Computed values

the TiP₂S₆(100)/Cu₂ZnSnS₄(100) interface was studied in r2SCAN+rVV10, where its shortest interatomic distance across the interface equals 2.19 Å. the hexagonal C(0001)/Cu₂SiS₃(010) interface was studied in r2SCAN+rVV10, where its shortest interatomic distance across the interface equals 3.23 Å and its interfacial dipole equals -0.355 eV. the TaAs₂(201̄)/CaO₂(001) interface was studied in r2SCAN+rVV10, where its shortest interatomic distance across the interface equals 1.70 Å and its interfacial dipole equals 0.759 eV. the KHoS₂(101̄4)/trigonal SiO₂(101̄0) interface was studied in r2SCAN+rVV10, where its shortest interatomic distance across the interface equals 2.05 Å and its interfacial dipole equals -2.09 eV. the Ta(110)/ZnSnO₃(112̄0) interface was studied in r2SCAN+rVV10, where its shortest interatomic distance across the interface equals 2.02 Å and its interfacial dipole equals -0.369 eV. Pm-3m NbIr3(111) on Cmc21 Si2N2O(100) was studied in r2SCAN+rVV10, where its shortest interatomic distance across the interface equals 2.02 Å. Within r2SCAN+rVV10, the LaRh(010)/TbMg(100) interface is found to have a shortest interatomic distance across the interface of 2.72 Å. Within r2SCAN+rVV10, the ThN(100)/Cu₂ZnSnS₄(100) interface is found to have a shortest interatomic distance across the interface of 2.83 Å and an interfacial dipole of -1.59 eV.